Computed values

crystal  symmetry  case  method  result  experiment
rutile HfO2(100) surface  P4_2/mnm  12.1 Å thick layer  LDA  electron affinity 3.88 eV  HfO2 (phase not stated): electron affinity 2.7 eV
Si5C4Ge  Cm  P-on-Si substitution (P_Si) (site 2 of 5), site fraction 1/15  GGA-PBE  lattice constant a 10.82 Å; lattice constant b 3.169 Å; lattice constant c 8.054 Å; mean distance from the doped site to its 3 nearest neighbours 1.852 Å; change in volume per atom -0.487 %  -
TaOs2Al  Fm-3m  -  PET-OMAD-S (machine-learned potential)  formation energy -0.50 eV per atom  -
Ga2SeS  -  sheet  GGA-PBE  ionization potential 6.01 eV  -